Computed values

VOF [P21] by r2SCAN+U -> spontaneous magnetization 0.71 T
orthorhombic CaPtZn2 [No. 62] by r2SCAN -> principal EFG component Vzz at the Ca site -2.66 ×10²¹ V/m², Ca-site field-gradient asymmetry parameter 0.97, magnitude of the Ca quadrupole coupling constant 2.62 MHz, Ca NQR frequency ν_NQR (highest line) 0.505 MHz, principal EFG component Vzz at the Zn site 9.48 ×10²¹ V/m², Zn-site field-gradient asymmetry parameter 0.55
triclinic C14H12N4O3 [No. 2] by r2SCAN+rVV10 -> pressure coefficient of the band gap dE_g/dP -27.1 meV/GPa, calculated band-gap deformation potential dE_g/d ln V 0.37 eV, calculated derivative of the smallest direct gap with respect to ln V 0.55 eV, bulk modulus B 13.8 GPa
monoclinic GaAl2As3 [No. 9] by r2SCAN -> average volume of gallium atoms by Bader partitioning 16.5 Å^3, average volume of aluminum atoms by Bader partitioning 7.4 Å^3, average volume of arsenic atoms by Bader partitioning 35.3 Å^3
cubic Y6MgTe8 [No. 225] by r2SCAN+rVV10 -> plasma energy 3.92 eV, rms Fermi velocity ⟨v_F²⟩^(1/2) 7.77 ×10⁵ m/s, bulk resistivity × electron mean free path 25.5 ×10⁻¹⁶ Ω m²
monoclinic NbCl5 [No. 14] by r2SCAN+rVV10 -> bulk-to-shear modulus ratio 1.62, longitudinal wave speed cL 2.81 km/s, transverse sound velocity 1.63 km/s, mean sound velocity vm 1.81 km/s, Debye temperature (ΘD) 182 K, κph,min 0.38 W/m-K
monoclinic Sr2CeUO6 [No. 14] by r2SCAN+U -> V/N 16 Å³ per atom
orthorhombic Y2Ir2Al [No. 71] by r2SCAN -> CIELAB lightness L* 72, CIELAB a* (+ red, − green) 6, b* value 3, CIE 1976 a,b chroma 6
monoclinic Y4Mg3Mn2 [No. 10] by r2SCAN -> density of states at the Fermi level 0.82 per eV per atom
hexagonal Mg2Cu3Si [No. 194] by r2SCAN -> magnitude of the Cu quadrupole coupling constant 18.7 MHz, Cu NQR frequency ν_NQR (highest line) 9.41 MHz, principal EFG component Vzz at the Si site -2.00 ×10²¹ V/m², Si-site field-gradient asymmetry parameter 0.00
orthorhombic RbPdH2 [No. 63] by r2SCAN -> Rb 4p PDOS per atom integrated over occupied states 6.0, mean energy of the filled rubidium 4p states measured from the Fermi level -12.86 eV, Pd 4d PDOS per atom integrated over occupied states 9.4, mean energy of the filled palladium 4d states measured from the Fermi level -3.11 eV, H 1s PDOS per atom integrated over occupied states 1.2, mean energy of the filled hydrogen 1s states measured from the Fermi level -5.44 eV
rhombohedral Ca3SiO5 [R3m] by r2SCAN -> heat of formation -3.2 eV atom⁻¹; vs measured: formation enthalpy -2929 kJ/mol (hatrurite, 298 K)
trigonal KZnPuCl6 [No. 163] by r2SCAN+rVV10 -> in-plane (ab) electron effective mass 46 m₀
monoclinic YPt2In [No. 11] by r2SCAN -> In 5p PDOS per atom integrated over occupied states 2.1, mean energy of the filled indium 5p states measured from the Fermi level -3.54 eV
orthorhombic Mg2CoRhSb2 [No. 72] by r2SCAN -> elastic tensor component C11 142 GPa, elastic tensor component C12 51.2 GPa, elastic tensor component C13 49.4 GPa, elastic tensor component C22 162 GPa, elastic tensor component C23 50.7 GPa, elastic tensor component C33 156 GPa
monoclinic C6H5BrN2 [No. 14] by r2SCAN+rVV10 -> electron effective mass 4.00 m₀
hexagonal YBi [No. 194] by r2SCAN+rVV10 -> average volume of yttrium atoms by Bader partitioning 17.7 Å^3, average volume of bismuth atoms by Bader partitioning 46.3 Å^3
ScMg2Ga [P4/mmm] by r2SCAN -> unscreened free-carrier plasma energy ħω_p 4.99 eV, minimum unscreened ħω_p over polarizations 4.33 eV, lowest-energy plasmon 13.07 eV, absorptance averaged over the solar spectrum in the opaque limit 40 %, daylight transmittance of a 10 nm film 25 %, hyperbolic window width 0.00 eV
Ba5Dy8Zn4O21 [I4/m] by HSE06 (remark: 4f levels left out) -> calculated lowest direct bandgap 4.93 eV
orthorhombic SrYAuTe2S [No. 63] by r2SCAN+rVV10 -> electron effective mass along a 0.38 m₀, conduction-band effective mass along c 0.84 m₀, electron m* (∥ b) 1.1 m₀
hexagonal AmTa4O11 [No. 182] by r2SCAN -> shortest Ta–O distance 1.97 angstrom, shortest Am–O distance 2.50 angstrom
orthorhombic HfRh6In5 [No. 65] by r2SCAN -> heat of formation -0.6 eV atom⁻¹
FeRh2Zn [Fm-3m] by r2SCAN -> iron site moment 3.38 μB, rhodium site moment 0.63 μB, zinc site moment -0.03 μB
orthorhombic Ba6Ga5 [No. 71] by r2SCAN -> average volume of barium atoms by Bader partitioning 33.1 Å^3, average volume of gallium atoms by Bader partitioning 42.3 Å^3